PBE gives molybdenum (under biaxial strain of +1.5% in the (001) plane) a density of 9.912 g/cm³, a mean distance to the nearest neighbour of 2.754 Å, a shortest distance from Mo to its first shell of neighbours of 2.754 Å, a longest distance from Mo to its first shell of neighbours of 2.754 Å and a strain normal to the (001) plane of -0.931 %. Experiment gives unstrained Mo (Im-3m) a density of 10220 kg/m³, or 10.22 g/cm³ (>99% pure).

PBEsol predicts that Zn2TiSnO6 (R3) has a volume of 10.7 Å³ per atom.

PBE gives ZrVTi2Si4 (Pmmm) a volume of 15.2 Å³ per atom.

rev-vdW-DF2 predicts that MgGe2Sn3O6 (P4mm) has an energy of formation of -1.52 eV per atom.

PW91 predicts that B1 lithium chloride (P = 3 GPa) has a calculated smallest direct gap of 6.834 eV. In experiments on LiCl (rock-salt, Fm-3m) at ambient pressure, the band gap is 9.5 eV (approximate).

PBEsol predicts that L10 PdZn (uniaxial strain ∥ [100]: +2%, transverse dimensions constant) (remark: without LO-TO splitting) has a top optical phonon of 204 cm⁻¹.

r²SCAN gives GeSb2Se4 (R3m) a calculated band gap of 0.28 eV.

LDA gives 1T-titanium diselenide a mean Fermi velocity of 4.467 10⁵ m/s.

PBEsol gives TlGaBi2 (P4/mmm) (uniaxially strained by -1.6% along [100]) a density of states within about 0.2 eV of the Fermi level of 0.455 states/eV per atom and a uniaxial stress, positive in tension of 0.135 GPa.

PET-OMat-S (machine-learned potential) predicts that MnFeCo3Pt3 (R-3m) has a shear modulus (Hill average) of 94.02 GPa, a Young's modulus (Hill average) of 236.1 GPa, an elastic constant C11 of 324.5 GPa, an elastic constant C12 of 104.8 GPa, an elastic constant C13 of 65.94 GPa and an elastic constant C33 of 326.9 GPa.

PBE predicts that an atomically thin sheet of CrBi2S2Te2 (isotropic in-plane strain of +4.5%) has a mean distance to the nearest neighbour of 2.850 Å, a height between the outermost atoms of 9.620 Å, a shortest distance from Bi to its first shell of neighbours of 2.769 Å and a longest distance from Bi to its first shell of neighbours of 3.100 Å.

PET-MAD-S 1.6 (machine-learned potential) gives an atomically thin sheet of Ga4TeSeS2 (isotropic in-plane strain of +2%) an energy relative to the unstrained cell of 6.782 meV/atom and a mean in-plane stress, positive in tension of 1.700 N/m.